Computed values

Task: estimate the RPBE//r²SCAN+rVV10 result for the reaction Ru(EtCp)(dmpd) → C14H19Ru* + H* (by C-H scission; Ru(EtCp)(dmpd) = (2,4-dimethylpentadienyl)(ethylcyclopentadienyl)ruthenium) on clean Mo(110) (1.12 nm² supercell) (remark: r2SCAN+rVV10 missed its lab check on barriers; a lower path may exist; crowded by its periodic images; the adsorbed molecule has a nearly broken bond).
Answer: surface reaction barrier starting from the adsorbed state 0.26 eV

Task: estimate the harmonic transition-state theory on rev-vdW-DF2 result for the elementary step Rh(CH₂CHCHCH₂)* + O* → Rh(CH₂CHCCH₂)* + OH* on Rh(211) (remark: this method missed its lab check on barriers).
Answer: log10 of the site-normalized forward rate constant in s⁻¹ at unit coverages, 200 °C -2.9, log10 of the site-normalized forward rate constant in s⁻¹ at unit coverages, 300 °C -0.2, log10 of the site-normalized forward rate constant in s⁻¹ at unit coverages, 400 °C 1.8 and log10 of the backward rate constant in site⁻¹ s⁻¹ at 300 °C and unit coverages 0.0

Task: estimate the r²SCAN with semicore states result for a Ga atom (bonded to 5 O at 1.81 to 2.22 Å) in amorphous indium gallium oxide with an atomic In:Ga ratio of 1:5 (pristine structure from quench run 2) (remark: such values missed their lab check; a learned potential made the glass).
Answer: ⁷¹Ga quadrupolar coupling constant C_Q 27.4 MHz

Q: What does rev-vdW-DF2 give for the surface reaction NH₃_ads + I_ads → NH₂_ads + HI_ads on Ru/Si-terminated CsCl-structure RuSi(110) (remark: not checked against measurements)?
A: The energy of reaction with all species adsorbed separately is 1.73 eV.